DFT results

According to LDA, CdSnSeTe [Pmm2, orthorhombic] (on the lattice of CdZnSeTe) (remark: without LO-TO splitting) has a top zone-centre optical mode of 270 cm-1.